Crystal & Symmetry & System & Method & Remark & Result \\
\hline
NbB2 & P6/mmm & Fe interstitial & RPBE on r2SCAN geometries & not checked against measurements; it pushes an atom of B off its site & solution energy (against bulk Fe) 4.88 eV \\
heavily germanium-doped ZnO (P63mc, 6.25% of the zinc replaced, 2.6×10²¹ dopant atoms/cm³) & - & periodic neutral doping, host r2SCAN lattice, single mirror plane at the site, without spin-orbit coupling & TASK on r2SCAN geometries & not checked against measurements & shift on doping of the lowest level into which the valence band edge splits -0.189 eV; spectral weight of the lowest level into which the valence band edge splits 18 %; shift on doping of the second-lowest level into which the valence band edge splits -0.050 eV; spectral weight of the second-lowest level into which the valence band edge splits 36 %; shift on doping of the third-lowest level into which the valence band edge splits 0.010 eV; spectral weight of the third-lowest level into which the valence band edge splits 12 % \\
parallel bilayer of CdI2-type ZnBr2 on ZrSe2 in AbC AbC stacking & - & sites labeled bottom to top, uppercase for anions and lowercase for cations, strained to the same lattice parameter & LDA & not checked against measurements & valence band maximum relative to the vacuum above -5.459 eV; conduction band minimum relative to the vacuum above -5.306 eV \\
Al–N bond cleavage in Al(OH)F(H2O)-NHAl(OH)2(H2O) (a cluster model of AlN) by HF together with H3O⁺ in aqueous solution & - & 1 M pre-complexed etchant, +3 explicit H2O, new metal-ligand bond forms first & LC-ωPBE-D3(BJ)/SMD//B3LYP-D4 & this method missed its lab check; the change with temperature is unreliable; the metal has fewer neighbors than in many solids, so may react far more easily than its film; the metal may hold too few waters; ωB97M-V's barriers on metals are below measured ones; forms with a further bridge, which can be much lower, were left out & log10 of the Eyring rate per bond in s⁻¹ (80 °C, 1 mol/L of preassociated etchant) 4.4 \\
initially bare tetragonal SrTiO3(001), TiO2-ended, after replacing 14.9 O per nm² by S & - & reaction O(surface) + 1/2 S2(g) → S(surface) + 1/2 O2(g), surface area of 1.21 nm² per cell & rev-vdW-DF2//r2SCAN+rVV10 & not checked against measurements; a rebuilt layer, which a real surface needn't reach & mean reaction energy (from zero up to this coverage) 1.89 eV \\
rhombohedral LaAlO3 & R-3c & La-site As & HSE06 & - & highest stable charge 2 e; lowest stable charge -2 e \\
hydroxylated α-Al2O3(0001) surface with 5.1 terminal and 5.1 bridging OH groups per nm² & - & surface Al atom (bonded to 4 O, and to N of the adsorbate; 1.6 Å below the adsorbate-free surface's top heavy atom) beside intact adsorbed aniline, θ = 0.73 nm⁻² & r2SCAN on r2SCAN+rVV10 geometries & at best metastable, as a reacted form is lower; a bond of the surface opens & Bader charge of Al (ground state) 2.49 e; Bader charge of Al (with the core hole, counting its charge) 2.92 e \\
AlH3(N(CH3)3) adsorbed at the mixed Al–Ir termination of IrAl(110) in the presence of 2.9 pre-adsorbed PF3 per nm² & - & in-plane cell area 1.02 nm² & rev-vdW-DF2 & a bond is so stretched that an adsorbate may be little more than its pieces; it may split as it lands & shortest bond from adsorbate Al to surface Ir 2.48 Å; shortest bond from adsorbate Al to surface Al 2.67 Å; shortest bond from adsorbate H to surface Ir 1.64 Å; Al-N bond length within the adsorbate 2.02 Å; longest C-N bond length within the adsorbate 1.49 Å; longest Al-H bond length within the adsorbate 1.96 Å \\
amorphous In-Ga mixed oxide with a molar In-to-Ga ratio of 1:5 & - & In atom (bonded to 5 O; to 6 O without the defect; 2.41 Å from the defect) at an O vacancy (charge 0; the missing O was bonded to 1 In and 2 Ga; nearest metals Ga at 1.3 Å, Ga at 1.8 Å, In at 2.4 Å, Ga at 3.3 Å and Ga at 3.6 Å) & r2SCAN & not checked against measurements; a learned potential made the glass; with the core hole its sign may differ & initial-state In 1s binding-energy shift (relative to its element's mean in the defect-free film) 0.01 eV; initial-state In 1s binding-energy shift (relative to the same atom without the defect) 0.15 eV \\
the aqueous cleavage of the Si-Si bond of SiF3-Si(SiH3)3 (a cluster model of silicon) by OH⁻ & - & 3 further explicit waters, etchant at 1 mol/L, associative path & r2SCAN-D4/SMD//B3LYP-D4 & this method missed its lab check; the change with temperature is unreliable & log10 of the Eyring rate per bond in s⁻¹ (80 °C, 1 mol/L of etchant) 6.5 \\
HfB2 & P6/mmm & Hf-site Be, chemical potentials bounded by the elemental phases or spontaneous vacancy formation, competing compounds not considered & r2SCAN & not checked against measurements; may not be converged with the cell's size & solution energy (Hf-rich, Be from bulk Be) 4.36 eV; solution energy (B-rich, Be from bulk Be) 1.15 eV \\
rutile SnO2 & P4_2/mnm & Sn-site In, charge +1, spin 1, about C2v symmetry, nucleus: Sn with 6 O at 2.05 to 2.08 Å, 4.79 Å from the atom with the most spin, mean of 4 alike & DD-PBE0 on HSE06 geometries & - & net spin on the atom (in its Voronoi cell) 0.000 electrons \\
Si3N4 (amorphous, surface NH2: 4.3 nm⁻², surface NH: 4.3 nm⁻²) & - & band of the antisymmetric Si-C stretch of CH3 bonded to Si (mixed with the rock of CH3 bonded to Si; the lower in wavenumber of 2 such; 2 modes per cell) at the reacting site after the step N-H* + SiMe3(NMe2) → N-SiMe3* + HNMe2, in-plane cell area of 1.2 nm² & PBEsol & not checked against measurements; one small patch, and a learned potential made the glass; the product may have lower forms & infrared intensity (per cell, field normal to the surface) 11 km/mol \\
(101)-oriented alpha-cristobalite SiO2 with 4.9 Q3 Si-OH surface sites per nm² & - & band of the bend of OH bonded to Si (mixed with the Si-O stretch of O bonded to Ru and Si; motion of the slab's own bonds; the 2nd highest in wavenumber of 3 such; one mode per cell) at the reacting site after the step O-Ru(C5H5)(CO)2* + H2O → O-Ru(OH)(CO)2* + CpH (earlier: RuCpEt(CO)2 binds at O-H and loses Et as C2H6), in-plane cell area of 1.6 nm² & r2SCAN+rVV10 & not checked against measurements; the product may have lower forms & infrared intensity (per cell, field normal to the surface) 18 km/mol \\
bare AlN(10-10) & - & F atom (bonded to C; one of 2 alike) of intact adsorbed CF2, coverage 1.08 per nm² & r2SCAN on r2SCAN+rVV10 geometries & at best metastable, as a reacted form is lower & Bader charge of F (ground state) -0.69 e; Bader charge of F (with the core hole, counting its charge) 0.04 e; adsorbate's gain of Bader electrons with the core hole (which overstates the charge transfer) 0.33 \\
ZB GaAs & - & Ga-site vanadium, charge -1, spin 3/2, about C3v symmetry, nucleus: Ga with 4 As at 2.42 to 2.46 Å, 4.15 Å from the atom with the most spin, mean of 3 alike & r2SCAN on HSE06 geometries & the isotropic part lacks core polarization; in a test radical the isotropic part was over 25% off the all-electron value & isotropic ⁶⁹Ga hyperfine coupling a 90.0 MHz; axial ⁶⁹Ga hyperfine coupling b (A∥ = a + 2b) 1.43 MHz \\
amorphous In-Ga oxide (In:Ga = 1:1) & - & O atom (bonded to 3 Ga; 3.45 Å from the defect) at an O vacancy (charge 0; the missing O was bonded to 1 In and 2 Ga; nearest metals Ga at 1.5 Å, Ga at 1.7 Å, In at 2.3 Å, In at 3.5 Å and In at 3.6 Å) & r2SCAN & such values missed their lab check; a learned potential made the glass & quadrupole coupling C_Q of ¹⁷O 3.15 MHz; field-gradient asymmetry η 0.84 \\
SiC & F-43m & molybdenum on the silicon sublattice at the Si-core 90° Shockley partial dislocation, Burgers vector 1/6⟨112⟩, line along ⟨110⟩, glide plane (111), core structure: glide set, with the double-period reconstruction, one defect per 12.3 Å of line & r2SCAN & this method missed its lab check in Si & binding energy to the dislocation (positive if they attract, Fermi level 0.52 eV above the valence band) 1.04 eV; binding energy to the dislocation (positive if they attract, Fermi level 1.72 eV above the valence band) 1.08 eV \\
Al(CH3)3 adsorbed on the PF3-precovered (2.1 nm⁻²), Al/Ni-terminated NiAl(110) surface & - & in-plane cell area 0.94 nm² & rev-vdW-DF2 & - & net Bader charge on the adsorbate -0.08 e; work function change on adsorption -0.16 eV; highest harmonic wavenumber of the adsorbate 3014 cm-1 \\
hydroxyl-terminated monoclinic HfO2 (-111) (terminal OH: 2.3 nm⁻², bridging OH: 2.3 nm⁻², H2O: 2.3 nm⁻²) & - & surface O atom (bonded to O and 3 Hf; 2.4 Å below the adsorbate-free surface's top heavy atom; one of 2 alike) beside reacted F2 (split into 2 × F (on Hf)), θ = 0.76 nm⁻² & r2SCAN ΔSCF on r2SCAN+rVV10 geometries & its lab check passed, but had no case like this; other products may be lower & initial-state part of the O 1s shift (relative to the substrate's own line) 2.15 eV \\
interstitial F in amorphous InGaZnO4 of low density (5.24 g/cm³) & - & mean over sites & r2SCAN & a learned potential made the glass; not checked against measurements; a lower hop is often missed; one hop doesn't show how mobile it is & lowest single-hop barrier (charge -1, F moves to another place) 0.92 eV \\
B1 TaC & - & diffusion of the In_Ta-Va_Ta complex, path: the lowest for long-range travel & RPBE & a rival form or path lies close; not checked against measurements & migration volume (positive if pressure raises the barrier) 8.0 Å³; slope of the migration barrier with tensile biaxial strain in the (001) plane (minimum over orientations) -393 meV/%; slope of the migration barrier with tensile biaxial strain in the (001) plane (maximum over orientations) -188 meV/%; slope of the migration barrier with tensile strain under uniaxial stress along [100] (minimum over orientations) -167 meV/%; slope of the migration barrier with tensile strain under uniaxial stress along [100] (maximum over orientations) 7 meV/% \\
gaseous triaz & - & name: the neutral radical of the 1,3-diisopropyltriazenido ligand & binary-encounter-Bethe (BEB) theory on G0W0 levels//ωB97X-D3(BJ) & this method missed its lab check & peak total electron-impact ionization cross section 23.2 Å² \\
product complex of the gas-phase ligand exchange NiCl2 + Al(N(CH3)2)3 → Ni(N(CH3)2)Cl + Al(N(CH3)2)2Cl & - & triplet electronic state & PW6B95-D3(BJ)//ωB97X-D3(BJ) (ωB97X-V for some structures) & not checked against measurements & enthalpy at 298 K relative to the separated reactants -234.5 kJ/mol \\
wurtzite GaN & - & Ga-site Al neighboring Ga-site Li, charge 0, spin 1, about C1 symmetry, nucleus: Al with 4 N at 1.84 to 1.92 Å, part of the defect, 3.86 Å from the atom with the most spin & PBEsol on HSE06 geometries & - & quadrupole coupling eQVzz/h of ²⁷Al -5.04 MHz; net spin on the atom (in its Voronoi cell) 0.000 electrons \\
La at the coincidence interface of Cu(111) with bcc Ta(110) & - & one solute atom per 0.78 nm², matched at 14:10 surface cells, rotated by 10.2°, Ta strained by 3.1% and -2.7% & r2SCAN & this method missed its lab check; an idealized interface, with no sites tried inside the Ta; the conductor would break within itself first & Rice-Wang change in the work of separation per solute atom (negative if embrittling) (solute on the Ta fracture surface) -2.30 eV; change in the work of separation per area (solute on the Ta fracture surface) -0.48 J/m² \\
clean tantalum (110) surface & - & ordered monolayer of the phosphonic acid C10H6F17O3P (R-PO(OH)2 → RPO3* + H2, R = 1H,1H,2H,2H-perfluorodecyl), 1-molecule cell, 2.61 molecules/nm² & rev-vdW-DF2 & - & number of gauche bonds in the tails 0 per cell; mean number of bonds to the surface 5 per molecule; mean bond length from the molecule's O to the surface's Ta 2.25 Å \\
palladium (100) surface, bare before adsorption, with 9.9 × 10¹⁴ Cl atoms/cm² adsorbed & - & removal of one surface atom as Pd(g), surface area of 1.21 nm² per cell & r2SCAN+rVV10 & not checked against measurements; an upper bound; its electronic state is in doubt; r2SCAN+rVV10's magnetism here may be an artefact & removal energy (at the easiest site found, with any ligands taken from the surface) 4.84 eV \\
H–Ge(111) (one Ge–H bond per top-layer atom) & - & N atom (in C6H18HfN3; bonded to 2 C and Hf; one of 3 alike) of the adsorbed product of the step Ge-H* + Hf(NMe2)4 → Ge-Hf(NMe2)3* + HNMe2, θ = 0.80 nm⁻² & r2SCAN+rVV10 & the product may have lower forms & shortest bond length N-C 1.44 Å; longest bond length N-C 1.45 Å; bond length N-Hf 2.01 Å; height above the adsorbate-free surface's top heavy atom 3.7 Å \\
CH3 adsorbed on the Si-terminated (111) face of CoSi2 after preadsorption of 6.3 CH2CHCH2 species per nm² & - & in-plane cell area 1.12 nm² & rev-vdW-DF2 & the surface itself rearranges; the search may have missed a lower arrangement of the layer & shortest bond from adsorbate C to surface Si 1.89 Å; longest C-H bond length within the adsorbate 1.10 Å \\
Zr-substituted GaAs (F-43m, Ga-site dopant fraction 6.25%, dopant concentration 1.4×10²¹ cm⁻³) & - & neutral dopants in a periodic supercell, undoped r2SCAN lattice parameters, without SOC & r2SCAN & not checked against measurements & shift of the valence band edge on doping (aligned at the host's cores) -0.213 eV; spectral weight kept by the valence band edge 89 %; share of the valence band edge on Zr 5.6 %; spin splitting of the valence band edge (minority minus majority) 0.019 eV; shift of the conduction band edge on doping (aligned at the host's cores) 0.135 eV; spectral weight kept by the conduction band edge 86 % \\
layered hexagonal AlN co-doped with 8.33 cat% In and 8.33 cat% La, held flat & - & no applied stress, one SQS realization with cell contents Al40In4La4N48 & r2SCAN+rVV10 & - & effective coordination number of Al 4.1; mean bond length of Al 1.944 Å; effective coordination number of In 4.8; mean bond length of In 2.164 Å; effective coordination number of La 4.7; mean bond length of La 2.327 Å \\